Computed values

Q: What does r²SCAN give for Ca<sub>2</sub>O<sub>8</sub>TeW [I-4, tetragonal] (-1% isotropic strain within the (100) plane)?
A: The electron effective mass is 1.19 mₑ.

Q: What does optB86b-vdW give for chalcopyrite silver indium sulfide [I-42d, tetragonal] (-3% isotropic strain within the (110) plane)?
A: The electron effective mass is 0.08 mₑ.

Task: estimate the PBE result for tetragonal PbTiO3 [P4mm] (-2.4% biaxial strain in the (110) plane) (remark: doubtful).
Answer: electron effective mass 0.87 mₑ

Task: estimate the PBEsol result for CdMg<sub>2</sub>O<sub>5</sub>Zn<sub>2</sub> [R3m, rhombohedral] (under uniaxial strain of +3% in the [0001] direction).
Answer: electron effective mass 0.19 mₑ

Q: What does LDA (VWN) give for boron phosphide [P-6m2, hexagonal] (+2% isotropic strain within the (0001) plane)?
A: The electron effective mass is 0.33 mₑ.
In experiments on unstrained BP (zincblende, F-43m), the electron mass is 0.67 m_e (300 K).

Q: What does PBEsol give for α-quartz-type FePO4 [P3121] (remark: not the ground state; doubtful)?
A: The electron effective mass is 9.19 mₑ.

Task: estimate the PW91 result for a sheet of Ga2Te2ClI (+3% biaxial strain in its plane).
Answer: electron effective mass 0.24 mₑ

Q: What does r2SCAN+D3(BJ) give for demicheleite-(Cl) (bismuth sulfochloride) (under an applied pressure of 3 GPa)?
A: The electron effective mass is 0.82 mₑ.

Task: estimate the PBEsol result for a sheet of GeSnS2Se2 (+2.4% uniaxial strain along a shortest lattice vector, other dimensions held).
Answer: electron effective mass 0.38 mₑ

Task: estimate the PBEsol+D3 result for C<sub>6</sub>Ge<sub>5</sub>Pb [P3m1, trigonal].
Answer: electron effective mass 0.40 mₑ

Task: estimate the PBEsol result for GaN<sub>2</sub>Sc [P-4m2, tetragonal].
Answer: electron effective mass 0.30 mₑ

Task: estimate the PBE+D4 result for α-LiAlO2 [R-3m].
Answer: electron effective mass 0.51 mₑ

Task: estimate the PBE result for AlIn<sub>3</sub>P<sub>4</sub> [Amm2, orthorhombic] (under uniaxial strain of +1% in the [010] direction).
Answer: electron effective mass 0.08 mₑ

Q: What does PBEsol give for Al<sub>2</sub>AsIn<sub>4</sub>P<sub>5</sub> [Pmm2, orthorhombic]?
A: The electron effective mass is 0.10 mₑ.

Task: estimate the r²SCAN result for 4H-germanium carbide [P6<sub>3</sub>mc, hexagonal] ((0001) plane strained biaxially by +2%, remaining dimensions unchanged).
Answer: electron effective mass 0.38 mₑ

Q: What does PBE give for GaSeTeTl [P4/mbm, tetragonal]?
A: The electron effective mass is 0.40 mₑ.